Relaxed structures from a DFT study of these cases:
- C on O's site with added H near the interface of amorphous SiO2 on amorphous InGaZnO4
- C on O's site near the interface of amorphous SiO2 on amorphous InGaZnO4

They can include metastable forms and reference structures, such as a clean host or a free molecule. Learned potentials proposed many of the starting structures, and made any amorphous part.

A periodic cell (CGa20HIn20O149Si35Zn20, charge +3), relaxed in r2SCAN:
246
Lattice="11 0 0 0 11 0 0 0 26.3236" pbc="T T T"
Si 9.329 10.095 0.103
O 7.636 9.989 0.205
O 4.723 10.29 0.166
O 6.739 1.915 0.383
O 9.797 0.558 0.455
Zn 8.87 2.155 0.508
O 1.583 7.488 0.516
O 4.661 3.761 0.565
Zn 0.481 5.815 0.553
Ga 6.289 0.184 0.724
O 2.161 2.531 0.732
O 2.051 10.422 0.812
In 5.44 5.808 0.923
O 9.58 6.034 1.012
O 6.683 7.477 1.163
O 10.032 9.053 1.164
In 8.67 7.596 1.909
Ga 0.935 8.782 1.855
Zn 3.047 3.902 1.952
O 9.13 3.244 2.099
In 1.867 1.033 2.176
O 1.113 4.776 2.188
O 6.07 10.891 2.508
Zn 4.601 9.473 2.6
O 4.346 5.445 2.696
Ga 10.738 3.658 2.833
O 2.709 8.511 2.816
O 10.989 7.533 3.095
O 0.724 10.307 3.155
O 3.492 0.006 3.309
Zn 7.911 2.46 3.294
O 6.081 2.918 3.257
O 0.524 2.099 3.404
O 3.209 2.626 3.473
Zn 3.702 7.06 3.7
O 8.202 8.61 3.688
Ga 5.587 4.585 3.828
Zn 0.869 5.965 3.833
Zn 7.41 10.347 3.849
O 7.05 5.708 3.91
In 5.018 1.289 3.998
Ga 2.257 9.879 4.123
O 8.57 0.902 4.234
O 5.144 8.334 4.185
O 10.385 4.585 4.477
In 10.654 0.652 4.665
Zn 6.846 7.495 4.794
In 10.007 8.216 4.802
O 2.45 6.212 4.943
Ga 2.533 2.277 5.157
O 6.181 0.004 5.281
In 8.451 5.004 5.322
O 1.751 0.63 5.438
O 4.831 4.704 5.522
O 2.676 9.087 5.697
O 7.296 3.303 5.781
O 10.59 9.888 5.795
O 8.641 7.005 5.892
Zn 5.024 9.43 5.89
O 4.237 1.973 5.953
O 0.251 7.039 6.157
In 7.883 1.294 6.328
O 10.098 1.91 6.332
O 1.849 3.628 6.29
Zn 10.858 3.696 6.26
Ga 3.159 5.009 6.262
Ga 1.969 7.575 6.469
Ga 5.642 3.571 6.798
O 6.204 8 6.8
O 9.448 4.828 7.329
In 1.981 10.539 7.252
O 3.225 6.494 7.398
Ga 10.031 6.676 7.516
O 8.107 10.54 7.484
Ga 4.486 1.023 7.646
Zn 9.981 9.912 7.63
O 4.25 10.2 7.557
O 6.111 1.887 7.666
Ga 7.517 8.803 7.815
O 3.96 3.977 7.947
O 6.43 4.904 8.009
Zn 5.305 6.687 7.951
O 1.649 8.635 8.176
O 2.742 1.309 8.319
Zn 10.37 1.717 8.324
O 9.23 8.164 8.313
O 0.295 0.019 8.501
O 8.484 2.262 8.488
Ga 2.411 3.11 8.526
Ga 8.039 4.077 8.592
O 0.577 3.257 8.883
O 0.432 6.203 8.852
Ga 6.852 1.482 9.38
In 2.389 6.994 9.375
O 4.464 7.632 9.495
O 6.83 8.977 9.533
O 5.038 0.731 9.716
Ga 10.857 4.728 9.72
In 4.799 9.649 9.703
Zn 5.05 4.313 9.799
Zn 0.918 9.599 9.893
O 9.019 4.883 9.974
O 6.674 3.215 10.193
O 3.107 3.106 10.349
O 3.571 5.633 10.606
O 2.763 10.128 10.648
O 7.604 0.552 10.805
In 3.087 1.13 10.766
In 8.318 9.512 10.81
O 6.338 5.914 10.884
O 10.3 10.105 10.902
O 1.491 7.987 11.096
Ga 8.08 5.817 11.269
Ga 4.849 6.863 11.344
O 9.603 2.304 11.487
O 0.559 4.929 11.507
O 9.087 7.328 11.648
Zn 2.593 4.385 11.671
Ga 10.428 0.671 11.812
In 7.56 2.321 11.95
O 4.809 8.734 11.918
O 1.125 1.498 12.017
Zn 0.047 3.266 12.328
In 0.17 6.954 12.272
In 2.745 9.04 12.625
O 3.576 0.803 12.846
O 7.57 9.48 12.784
O 5.68 2.586 12.88
C 8.526 4.925 13.097
O 4.503 6.428 13.182
Zn 8.524 7.99 13.51
Ga 5.763 9.14 13.496
O 9.914 10.915 13.505
Si 4.939 1.295 13.614
O 2.947 4.41 13.572
O 1.949 7.021 13.572
O 5.955 0.054 13.739
H 7.987 4.176 13.688
O 9.499 5.45 13.752
O 10.415 8.243 13.795
O 1.341 10.136 13.853
Zn 7.916 0.06 13.977
Si 3.155 6.025 13.961
In 1.797 1.325 14.057
O 8.264 1.985 14.055
O 10.896 2.741 14.15
Si 10.807 9.749 14.251
O 6.79 7.774 14.44
O 4.08 9.177 14.49
In 4.91 3.91 14.561
O 6.486 5.13 14.867
O 4.406 1.966 14.972
Si 9.548 2.422 14.984
Si 6.854 6.55 15.521
Si 9.519 5.286 15.555
O 3.532 5.847 15.572
O 9.037 3.792 15.738
O 8.477 6.449 15.849
O 10.335 9.839 15.803
O 1.801 1.926 15.952
O 10.979 5.607 16.071
Si 4.028 9.641 16.07
O 9.875 1.38 16.159
O 5.41 10.428 16.342
O 2.765 10.572 16.417
O 7.892 10.786 16.42
Si 9.512 10.908 16.704
O 4.501 3.873 16.872
O 6.2 6.938 16.91
Si 2.371 1 17.128
Si 3.498 5.175 17.072
O 4.033 8.396 17.081
Si 6.5 0.17 17.244
O 6.227 1.778 17.268
O 2.007 4.751 17.489
Si 0.551 5.456 17.606
O 3.668 1.593 17.913
Si 4.929 2.579 17.851
Si 5.034 7.441 17.909
O 4.143 6.113 18.204
O 0.671 6.953 18.192
O 9.86 10.713 18.246
O 1.251 0.784 18.261
O 10.515 4.558 18.453
O 6.512 10.617 18.756
Si 10.88 0.674 19.092
O 10.075 2.071 19.223
O 5.76 8.127 19.179
O 5.32 3.205 19.279
O 2.626 8.115 19.568
Si 10.321 3.571 19.744
Si 1.188 7.379 19.67
Si 5.878 9.62 19.873
O 4.342 9.974 20.255
O 3.131 4.014 20.416
O 0.184 8.407 20.409
O 0.197 0.043 20.525
O 1.35 6.02 20.512
O 0.667 3.519 20.615
Si 4.719 3.884 20.622
O 9.105 4.101 20.682
O 5.28 5.391 20.826
Si 3.338 8.847 20.838
Si 1.778 4.574 21.075
O 6.702 9.719 21.243
Si 0.598 9.701 21.323
O 4.079 7.686 21.705
O 2.18 9.599 21.666
O 5.034 2.994 21.925
Si 5.02 6.415 22.058
Si 8.84 3.954 22.279
O 6.476 6.958 22.44
O 7.582 2.991 22.536
O 1.907 4.717 22.67
O 10.853 9.726 22.729
O 6.079 0.814 22.831
O 8.899 8.015 22.841
Si 6.762 10.347 22.766
Si 6.131 2.413 22.961
O 10.207 3.441 22.971
O 8.535 5.39 23.018
O 8.351 10.585 23.042
Si 7.856 6.862 23.229
O 4.36 5.548 23.283
Si 9.435 9.449 23.402
Si 2.918 5.055 23.877
O 6.103 9.383 23.863
O 5.763 2.881 24.479
Si 10.595 3.449 24.55
O 2.383 6.345 24.715
O 0.746 2.348 24.821
O 2.975 3.693 24.772
O 7.596 6.915 24.841
O 9.673 9.431 24.992
O 2.859 9.086 25.083
O 3.004 0.92 25.163
O 10.926 4.932 25.168
O 9.14 3.184 25.266
Si 2.254 2.372 25.43
In 8.732 5.272 25.647
In 6.225 8.445 25.646
Si 2.782 7.569 25.702
Si 3.142 10.467 25.921
Si 5.951 3.223 26.052
O 4.338 7.277 26.183
O 6.888 4.555 26.284

A periodic cell (CGa20HIn20O149Si35Zn20, charge +3), relaxed in r2SCAN:
246
Lattice="11 0 0 0 11 0 0 0 26.3236" pbc="T T T"
Si 9.333 10.082 0.091
O 4.739 10.259 0.146
O 7.639 9.965 0.201
O 6.759 1.894 0.445
O 9.8 0.532 0.496
O 1.58 7.466 0.519
Zn 8.878 2.133 0.578
O 4.67 3.722 0.586
Zn 0.472 5.793 0.566
Ga 6.296 0.156 0.733
O 2.161 2.524 0.746
O 2.06 10.409 0.821
In 5.435 5.776 0.895
O 9.568 6.007 1.019
O 10.034 9.014 1.13
O 6.675 7.447 1.157
Ga 0.918 8.767 1.849
In 8.659 7.578 1.903
Zn 3.039 3.896 1.96
In 1.84 1.026 2.177
O 9.113 3.243 2.155
O 1.094 4.774 2.22
O 6.041 10.866 2.511
Zn 4.572 9.465 2.606
O 4.335 5.447 2.684
O 2.678 8.503 2.824
Ga 10.717 3.67 2.882
O 10.959 7.534 3.104
O 6.039 2.926 3.247
O 0.692 10.303 3.156
O 3.464 10.998 3.318
O 0.521 2.109 3.433
Zn 7.873 2.501 3.358
O 3.183 2.619 3.468
Zn 3.674 7.046 3.691
O 8.18 8.605 3.683
Ga 5.573 4.597 3.827
Zn 7.392 10.349 3.845
O 7.038 5.713 3.948
Zn 0.837 5.972 3.853
In 4.987 1.292 3.994
Ga 2.225 9.874 4.125
O 8.544 0.904 4.24
O 5.109 8.327 4.192
O 10.361 4.599 4.531
In 10.623 0.663 4.67
Zn 6.819 7.507 4.792
In 9.981 8.232 4.806
O 2.422 6.218 4.955
Ga 2.478 2.277 5.138
O 6.161 0.008 5.275
O 1.709 0.625 5.437
In 8.424 5.024 5.394
O 4.799 4.711 5.516
O 7.279 3.297 5.72
O 2.629 9.095 5.708
O 10.496 9.916 5.818
O 4.181 1.972 5.934
O 8.622 7.031 5.928
Zn 4.999 9.449 5.873
O 0.219 7.081 6.181
In 7.872 1.307 6.325
O 10.074 1.918 6.347
O 1.819 3.623 6.306
Zn 10.815 3.716 6.33
Ga 3.127 5.002 6.26
Ga 1.946 7.579 6.483
Ga 5.646 3.596 6.78
O 6.168 8.028 6.804
In 1.931 10.557 7.253
O 9.414 4.864 7.425
O 3.17 6.473 7.419
Ga 9.976 6.729 7.53
O 4.217 10.234 7.529
Ga 4.439 1.065 7.623
O 6.085 1.903 7.616
O 8.026 10.595 7.571
Zn 9.919 9.962 7.661
Ga 7.454 8.833 7.849
O 3.947 3.97 7.944
O 6.43 4.949 7.931
Zn 5.276 6.653 7.898
O 1.652 8.665 8.21
O 2.699 1.318 8.327
O 9.174 8.219 8.345
Zn 10.335 1.737 8.359
O 0.266 0.036 8.52
O 8.46 2.302 8.484
Ga 2.365 3.119 8.497
Ga 7.933 4.1 8.725
O 0.537 3.305 8.866
O 0.358 6.255 8.868
Ga 6.843 1.448 9.31
In 2.316 7.001 9.394
O 4.426 7.655 9.43
O 6.766 8.978 9.576
In 4.741 9.688 9.612
O 5.012 0.766 9.68
Ga 10.739 4.765 9.685
Zn 4.93 4.186 9.84
Zn 0.939 9.623 9.937
O 6.64 3.209 10.105
O 8.927 4.869 10.129
O 3.123 3.146 10.319
O 7.592 0.546 10.74
O 3.506 5.689 10.678
O 2.85 10.131 10.729
In 3.082 1.162 10.819
In 8.343 9.529 10.775
O 6.309 5.861 10.858
O 10.323 10.144 10.922
Ga 4.876 6.882 11.138
O 1.461 8.004 11.122
O 0.468 4.974 11.449
O 9.642 2.277 11.458
Ga 8.008 5.859 11.46
Zn 2.46 4.397 11.623
O 9.07 7.384 11.64
Ga 10.528 0.688 11.867
In 7.636 2.316 11.855
O 1.157 1.616 12.008
O 4.785 8.473 12.079
In 0.142 6.934 12.303
Zn 10.91 3.391 12.361
In 2.727 8.922 12.699
O 5.827 2.716 12.781
O 7.555 9.524 12.751
O 3.621 1.155 12.898
C 8.187 5.131 13.401
H 8.226 4.046 13.483
O 2.347 4.133 13.54
O 4.444 5.677 13.51
O 2.026 6.84 13.496
Zn 8.622 8.111 13.487
Ga 5.799 9.221 13.504
O 9.947 10.94 13.519
Si 5.053 1.481 13.592
O 5.962 0.154 13.656
O 10.497 8.292 13.804
O 1.42 10.153 13.78
O 9.421 5.635 13.913
Zn 7.948 0.091 13.997
In 1.902 1.92 14.014
O 8.263 2.015 14.077
Si 2.905 5.609 14.083
O 10.846 2.832 14.175
Si 10.919 9.809 14.239
In 5.356 4.101 14.448
O 7.083 5.411 14.408
O 4.134 9.222 14.466
O 6.972 8.017 14.634
O 4.74 2.245 14.979
Si 9.513 2.487 15.032
Si 7.132 6.709 15.547
Si 9.583 5.337 15.592
O 3.118 5.579 15.695
O 8.999 3.856 15.78
O 10.457 9.905 15.797
O 1.962 1.967 15.983
O 0.075 5.477 16.12
Si 4.079 9.648 16.055
O 9.892 1.44 16.19
O 8.614 6.505 16.169
O 5.451 10.468 16.294
O 7.958 10.78 16.352
O 2.804 10.523 16.469
O 6.045 6.547 16.686
Si 9.58 10.936 16.681
O 4.557 3.838 16.984
O 4.154 8.333 16.968
Si 2.433 0.973 17.14
Si 6.574 0.141 17.215
Si 3.405 4.993 17.18
O 6.317 1.743 17.331
Si 0.545 5.332 17.688
O 1.967 4.546 17.761
Si 5.048 7.286 17.791
O 3.75 1.508 17.936
Si 4.994 2.521 17.901
O 1.266 0.807 18.236
O 4.063 6.071 18.188
O 0.673 6.852 18.214
O 9.887 10.706 18.227
O 10.425 4.517 18.51
O 6.621 10.488 18.684
O 5.883 7.988 18.994
Si 10.911 0.648 19.09
O 10.075 2.017 19.28
O 5.362 3.085 19.363
O 2.638 8.057 19.512
Si 1.212 7.312 19.667
Si 10.287 3.523 19.797
Si 5.957 9.468 19.761
O 4.416 9.834 20.104
O 0.221 8.35 20.409
O 3.141 3.921 20.458
O 1.411 5.983 20.547
O 0.255 10.985 20.503
O 0.649 3.501 20.646
Si 4.729 3.793 20.671
O 9.071 4.032 20.744
O 5.295 5.303 20.84
Si 3.386 8.776 20.762
Si 1.793 4.52 21.095
O 6.723 9.578 21.17
Si 0.659 9.647 21.303
O 4.135 7.628 21.639
O 2.255 9.557 21.606
O 5.021 2.933 21.998
Si 5.049 6.355 22.048
Si 8.829 3.889 22.341
O 6.514 6.883 22.427
O 7.575 2.93 22.618
O 1.915 4.663 22.692
O 10.917 9.662 22.716
Si 6.799 10.252 22.681
O 6.107 0.718 22.753
O 8.952 7.944 22.857
O 8.392 10.509 22.919
Si 6.129 2.308 22.991
O 10.204 3.377 23.015
O 8.542 5.328 23.091
Si 7.878 6.819 23.248
O 4.367 5.531 23.291
Si 9.478 9.405 23.364
O 6.168 9.307 23.813
Si 2.925 5.035 23.885
O 5.745 2.712 24.526
Si 10.608 3.407 24.587
O 2.38 6.332 24.708
O 0.769 2.314 24.839
O 2.994 3.685 24.801
O 7.605 6.901 24.856
O 9.676 9.47 24.959
O 2.852 9.071 25.088
O 3.024 0.908 25.182
O 10.939 4.898 25.188
O 9.165 3.144 25.326
Si 2.273 2.359 25.446
In 8.734 5.237 25.646
In 6.227 8.427 25.633
Si 2.776 7.551 25.7
Si 3.148 10.449 25.926
Si 5.952 3.166 26.068
O 6.868 4.522 26.224
O 4.333 7.258 26.176

A periodic cell (CGa20HIn20O149Si35Zn20, charge +3), relaxed in r2SCAN:
246
Lattice="11 0 0 0 11 0 0 0 26.3236" pbc="T T T"
O 6.892 4.543 0.038
Si 9.319 10.084 0.094
O 7.622 9.991 0.179
O 4.645 10.29 0.254
O 6.72 1.91 0.42
O 9.799 0.541 0.462
Zn 8.86 2.13 0.492
Zn 0.479 5.797 0.524
O 1.564 7.475 0.526
O 4.632 3.778 0.568
Ga 6.266 0.168 0.701
O 2.073 2.536 0.679
O 1.96 10.403 0.778
In 5.443 5.819 0.947
O 9.589 5.997 1.04
O 6.731 7.456 1.16
O 10.007 9.038 1.159
Ga 0.889 8.797 1.838
Zn 3.013 3.923 1.866
In 8.706 7.566 1.964
In 1.801 1.042 2.115
O 9.163 3.177 2.103
O 1.097 4.793 2.195
Zn 4.523 9.5 2.489
O 6.056 10.909 2.489
O 4.319 5.475 2.69
O 2.603 8.53 2.818
Ga 10.724 3.688 2.859
O 10.895 7.556 3.115
O 0.656 10.356 3.131
O 3.437 0.008 3.223
O 6.074 2.97 3.223
Zn 7.884 2.465 3.276
O 3.194 2.612 3.31
O 0.584 2.168 3.502
Zn 3.636 7.085 3.655
O 8.173 8.623 3.726
Ga 5.558 4.617 3.823
Zn 0.815 5.999 3.827
In 4.964 1.322 3.86
O 7.034 5.736 3.92
Zn 7.33 10.347 3.868
O 5.09 8.363 4.079
Ga 2.204 9.931 4.112
O 8.526 0.893 4.227
O 10.31 4.629 4.477
In 10.61 0.649 4.646
Zn 6.772 7.517 4.743
Ga 2.379 2.315 4.946
O 2.401 6.253 4.926
In 9.97 8.246 4.856
O 6.053 0.051 5.245
O 1.756 0.611 5.361
In 8.395 5.042 5.371
O 4.781 4.764 5.5
O 4.152 2.068 5.75
O 2.654 9.102 5.678
O 7.23 3.322 5.774
Zn 4.949 9.402 5.804
O 10.671 9.897 5.836
O 8.617 7.043 5.976
O 1.768 3.648 6.112
Ga 3.08 4.987 6.22
O 0.22 7.066 6.192
In 7.838 1.319 6.302
O 10.08 1.908 6.296
Zn 10.805 3.708 6.258
Ga 1.952 7.584 6.446
Ga 5.559 3.581 6.75
O 6.134 7.968 6.71
Ga 4.375 0.974 7.241
In 1.835 10.533 7.2
O 8.068 10.461 7.278
O 9.388 4.838 7.367
O 3.164 6.467 7.384
Ga 9.987 6.702 7.545
O 4.278 10.175 7.512
O 5.953 1.832 7.596
Zn 9.919 9.932 7.638
Ga 7.456 8.764 7.731
O 3.859 3.941 7.872
Zn 5.237 6.663 7.868
O 6.343 4.918 7.951
O 2.754 1.238 8.149
O 1.664 8.653 8.198
Zn 10.293 1.706 8.304
O 8.394 2.228 8.354
O 9.177 8.198 8.37
O 0.23 0.019 8.531
Ga 2.393 2.981 8.521
Ga 7.923 4.037 8.572
O 0.559 3.231 8.799
O 0.358 6.194 8.865
Ga 6.666 1.383 9.275
In 2.346 6.956 9.353
O 6.784 9.001 9.445
O 4.442 7.614 9.454
In 4.734 9.651 9.618
Zn 4.951 4.228 9.73
Ga 10.789 4.674 9.663
Zn 0.997 9.598 9.94
O 5.038 0.662 9.961
O 6.616 3.181 9.978
O 8.959 4.665 10.035
O 3.117 3.026 10.296
O 7.753 0.539 10.51
O 3.581 5.586 10.579
In 8.398 9.503 10.625
O 2.806 10.125 10.799
O 6.38 5.859 10.89
In 3.217 1.115 11.016
O 10.397 10.045 10.983
O 1.526 7.916 11.083
Ga 4.892 6.81 11.213
O 0.498 4.883 11.432
Ga 8.107 5.704 11.357
O 9.787 2.147 11.541
Zn 2.5 4.347 11.546
In 7.788 2.342 11.56
O 9.139 7.226 11.594
Ga 10.683 0.554 11.967
O 4.795 8.503 12.017
O 1.263 1.556 12.183
In 0.185 6.895 12.26
Zn 0.037 3.296 12.403
O 7.589 9.478 12.584
O 6.105 2.579 12.67
In 2.756 8.847 12.717
O 3.754 1.288 13.078
C 8.372 4.817 13.238
O 4.453 5.962 13.226
Zn 8.559 8.018 13.361
O 2.488 4.16 13.471
O 2.022 6.801 13.482
Ga 5.823 9.193 13.455
O 6.042 0.087 13.639
Si 5.268 1.518 13.629
O 9.982 10.85 13.58
Zn 8.008 0.058 13.774
O 9.42 5.34 13.816
O 10.412 8.146 13.818
O 1.381 9.938 13.805
H 5.219 5.826 13.863
Si 3.012 5.628 14.015
In 2.071 2.087 14.139
O 8.369 1.94 14.238
O 10.944 2.864 14.277
Si 10.886 9.642 14.293
O 6.927 7.912 14.449
O 4.192 9.188 14.496
In 6.859 3.577 14.589
O 5.289 2.318 15.012
Si 9.666 2.384 15.136
O 6.204 5.481 15.05
Si 9.538 5.262 15.598
O 3.329 5.615 15.584
Si 6.932 6.785 15.639
O 10.402 9.754 15.842
O 8.995 3.757 15.858
O 8.507 6.415 15.953
O 2.163 2.211 16.1
O 0.02 5.514 16.091
Si 4.12 9.74 16.052
O 10.073 1.322 16.25
O 5.512 10.524 16.315
O 2.862 10.716 16.295
O 8.008 10.781 16.569
Si 9.628 10.838 16.767
O 6.347 7.352 16.991
O 4.547 3.802 17.117
Si 3.545 5.06 17.103
O 4.041 8.548 17.128
Si 2.551 1.073 17.162
Si 6.59 0.172 17.319
O 6.404 1.788 17.443
Si 0.59 5.439 17.648
O 2.049 4.758 17.659
Si 5.035 7.552 17.926
O 3.871 1.445 18.033
Si 5.054 2.542 18.003
O 4.24 6.162 18.059
O 1.36 0.843 18.213
O 0.644 6.96 18.195
O 10.039 10.643 18.294
O 10.517 4.551 18.466
O 6.484 10.553 18.804
Si 0.023 0.677 19.086
O 10.161 2.04 19.211
O 5.651 8.118 19.313
O 5.418 3.095 19.474
O 2.614 8.126 19.591
Si 10.344 3.546 19.744
Si 1.165 7.4 19.669
Si 5.827 9.621 19.953
O 3.15 4.055 20.407
O 0.165 8.437 20.407
O 4.302 9.992 20.37
O 0.389 0.08 20.522
O 1.324 6.042 20.518
O 0.676 3.537 20.639
O 9.083 4.028 20.645
Si 4.721 3.863 20.705
O 5.317 5.36 20.897
Si 3.32 8.816 20.892
Si 1.789 4.602 21.067
Si 0.612 9.709 21.336
O 6.672 9.73 21.313
O 4.048 7.637 21.742
O 2.158 9.503 21.769
O 4.919 3.01 22.058
Si 5.027 6.405 22.099
Si 8.796 3.933 22.238
O 7.514 3.006 22.518
O 6.463 7.004 22.479
O 1.933 4.75 22.664
O 10.787 9.808 22.694
O 8.896 8.027 22.841
Si 6.706 10.357 22.829
O 6.03 0.825 22.889
O 10.152 3.416 22.949
O 8.524 5.392 22.935
Si 6.084 2.422 23.007
O 8.289 10.589 23.133
Si 7.87 6.852 23.208
O 4.388 5.552 23.348
Si 9.409 9.466 23.407
Si 2.934 5.037 23.887
O 6.021 9.411 23.932
O 5.775 2.895 24.532
Si 10.556 3.43 24.517
O 2.964 3.651 24.746
O 0.711 2.324 24.756
O 2.391 6.295 24.773
O 7.627 6.877 24.829
O 9.688 9.417 24.993
O 10.895 4.909 25.149
O 2.845 9.057 25.088
O 2.967 0.891 25.155
O 9.108 3.169 25.257
Si 2.209 2.346 25.383
In 6.268 8.395 25.645
In 8.725 5.253 25.676
Si 2.778 7.548 25.726
Si 3.091 10.444 25.921
Si 5.942 3.227 26.098
O 4.337 7.29 26.226

A periodic cell (CGa20HIn20O149Si35Zn20, charge +3), relaxed in r2SCAN:
246
Lattice="11 0 0 0 11 0 0 0 26.3236" pbc="T T T"
O 6.869 4.548 0.023
Si 9.311 10.087 0.095
O 7.615 9.982 0.179
O 4.676 10.284 0.169
O 6.72 1.907 0.434
O 9.784 0.543 0.474
Zn 8.862 2.137 0.499
Zn 0.46 5.802 0.512
O 1.542 7.484 0.506
O 4.626 3.76 0.588
Ga 6.257 0.164 0.702
O 2.118 2.526 0.713
O 2.008 10.409 0.807
In 5.388 5.811 0.917
O 9.566 6.028 0.995
O 6.638 7.475 1.15
O 9.993 9.04 1.165
Ga 0.892 8.774 1.834
Zn 3.011 3.891 1.938
In 8.627 7.572 1.877
O 9.116 3.285 2.052
In 1.842 1.032 2.154
O 1.095 4.784 2.167
O 6.021 10.861 2.482
Zn 4.554 9.457 2.567
O 4.3 5.457 2.694
Ga 10.711 3.678 2.815
O 2.667 8.499 2.804
O 10.958 7.538 3.094
Zn 7.846 2.534 3.208
O 6.008 2.92 3.203
O 0.672 10.288 3.155
O 3.454 10.989 3.304
O 0.496 2.111 3.371
O 3.153 2.593 3.439
O 8.139 8.573 3.647
Zn 3.652 7.054 3.7
Ga 5.554 4.586 3.8
Zn 0.845 5.973 3.798
Zn 7.422 10.343 3.757
O 7.011 5.715 3.917
In 4.991 1.272 3.973
O 8.524 0.948 4.09
Ga 2.218 9.866 4.104
O 5.086 8.334 4.186
O 10.36 4.615 4.461
In 10.591 0.659 4.581
Zn 6.801 7.502 4.776
In 9.951 8.232 4.769
O 2.396 6.201 4.956
Ga 2.464 2.219 5.116
O 6.224 10.989 5.23
In 8.42 5.023 5.343
O 1.639 0.583 5.423
O 4.768 4.635 5.475
O 7.287 3.3 5.662
O 2.583 9.086 5.692
O 10.07 10.004 5.739
O 4.14 1.857 5.897
O 8.624 7.013 5.91
Zn 5.033 9.454 5.852
In 7.882 1.29 6.169
O 10.057 1.926 6.248
Zn 10.821 3.717 6.233
Ga 3.121 4.966 6.242
O 0.206 7.182 6.183
O 1.817 3.583 6.276
Ga 1.96 7.556 6.474
Ga 5.67 3.591 6.751
O 6.19 8.034 6.788
In 1.998 10.539 7.252
O 9.452 4.849 7.351
O 3.183 6.444 7.396
O 6.116 1.877 7.5
Ga 9.964 6.732 7.494
O 4.248 10.18 7.511
Ga 4.486 1.015 7.621
Zn 9.883 9.996 7.638
O 7.872 10.71 7.717
O 6.483 4.988 7.8
O 3.967 3.931 7.907
Zn 5.314 6.648 7.911
Ga 7.427 8.848 7.868
Zn 10.399 1.735 8.243
O 1.704 8.655 8.222
O 2.745 1.269 8.323
O 9.169 8.262 8.311
O 0.273 0.012 8.449
O 8.537 2.268 8.422
Ga 2.402 3.062 8.474
Ga 7.935 4.045 8.595
O 0.586 3.266 8.849
O 0.355 6.252 8.843
Ga 7.032 1.125 9.021
In 2.359 6.961 9.37
O 4.463 7.591 9.455
O 5.118 0.683 9.607
Ga 10.776 4.731 9.632
O 6.799 8.897 9.603
In 4.77 9.619 9.671
Zn 4.935 4.134 9.815
O 6.633 3.182 9.854
Zn 1.004 9.599 9.916
O 8.957 4.76 10.019
O 3.154 3.086 10.296
O 7.739 0.454 10.592
O 3.54 5.611 10.616
In 8.44 9.427 10.741
O 2.873 10.143 10.766
In 3.187 1.144 10.879
O 6.352 5.819 10.904
O 10.421 10.089 10.941
O 1.529 7.962 11.093
Ga 4.881 6.797 11.233
In 7.687 2.343 11.436
O 0.467 4.927 11.425
Ga 8.09 5.736 11.365
O 9.694 2.192 11.564
Zn 2.455 4.359 11.558
O 9.106 7.284 11.619
Ga 10.634 0.614 11.923
O 4.798 8.509 12.015
O 1.222 1.61 12.097
In 0.183 6.929 12.26
Zn 10.96 3.343 12.383
O 6.065 2.61 12.623
In 2.757 8.869 12.731
O 7.602 9.469 12.682
O 3.715 1.314 12.964
C 8.362 4.836 13.233
O 4.444 5.969 13.241
O 2.455 4.181 13.479
O 2.017 6.827 13.485
Zn 8.557 8.006 13.477
Ga 5.814 9.198 13.472
O 9.975 10.89 13.542
O 5.988 0.107 13.558
Si 5.213 1.537 13.559
Zn 7.975 0.104 13.747
O 9.403 5.368 13.822
O 10.426 8.189 13.806
O 1.385 9.998 13.786
H 5.208 5.816 13.875
Si 2.995 5.643 14.022
In 2.034 2.081 14.068
O 8.32 1.933 14.295
O 10.906 2.859 14.251
Si 10.885 9.698 14.264
O 6.881 7.89 14.483
O 4.174 9.192 14.493
In 6.835 3.552 14.559
O 5.223 2.32 14.951
Si 9.643 2.393 15.141
O 6.199 5.447 15.054
Si 9.524 5.269 15.601
O 3.31 5.636 15.592
Si 6.905 6.753 15.661
O 10.393 9.792 15.812
O 8.983 3.769 15.858
O 2.152 2.185 16.031
O 8.495 6.426 15.955
O 0.006 5.521 16.096
Si 4.109 9.74 16.052
O 10.066 1.345 16.262
O 5.507 10.528 16.281
O 2.843 10.695 16.31
O 8 10.789 16.57
Si 9.619 10.857 16.76
O 6.328 7.284 17.029
Si 2.53 1.08 17.13
O 4.539 3.817 17.105
Si 3.52 5.062 17.105
O 4.052 8.543 17.121
Si 6.574 0.18 17.298
O 6.381 1.797 17.408
O 2.025 4.729 17.649
Si 0.575 5.429 17.652
Si 5.013 7.537 17.943
O 3.847 1.46 18.001
Si 5.036 2.549 17.984
O 4.185 6.165 18.082
O 1.335 0.889 18.187
O 0.65 6.95 18.199
O 10.038 10.646 18.283
O 10.495 4.55 18.473
O 6.446 10.562 18.781
Si 0.014 0.686 19.078
O 10.132 2.037 19.23
O 5.633 8.121 19.319
O 5.407 3.085 19.462
O 2.614 8.132 19.595
Si 1.171 7.393 19.672
Si 10.322 3.547 19.753
Si 5.814 9.63 19.944
O 3.136 4.019 20.396
O 0.164 8.425 20.408
O 4.295 9.999 20.384
O 0.405 0.071 20.499
O 1.341 6.035 20.519
O 0.66 3.534 20.637
Si 4.709 3.85 20.696
O 9.072 4.042 20.667
O 5.284 5.355 20.886
Si 3.316 8.818 20.901
Si 1.786 4.586 21.061
Si 0.607 9.706 21.328
O 6.685 9.746 21.286
O 4.046 7.64 21.748
O 2.149 9.498 21.777
O 4.92 3.009 22.055
Si 5.018 6.399 22.094
Si 8.794 3.935 22.261
O 7.509 3.011 22.539
O 6.468 6.978 22.453
O 1.935 4.722 22.656
O 10.769 9.816 22.677
Si 6.702 10.356 22.809
O 6.025 0.823 22.88
O 8.889 8.025 22.853
Si 6.077 2.419 23.013
O 10.156 3.408 22.956
O 8.525 5.388 22.985
O 8.279 10.588 23.136
Si 7.856 6.857 23.222
O 4.378 5.554 23.351
Si 9.402 9.468 23.409
Si 2.918 5.046 23.884
O 6.008 9.386 23.882
O 5.757 2.874 24.542
Si 10.554 3.427 24.528
O 2.348 6.322 24.726
O 0.712 2.333 24.8
O 2.952 3.679 24.774
O 7.589 6.895 24.838
O 9.697 9.432 24.992
O 10.884 4.91 25.148
O 2.814 9.077 25.075
O 2.964 0.906 25.155
O 9.1 3.162 25.252
Si 2.218 2.361 25.413
In 8.701 5.245 25.646
In 6.196 8.42 25.629
Si 2.742 7.561 25.693
Si 3.101 10.455 25.911
Si 5.933 3.217 26.106
O 4.296 7.279 26.184
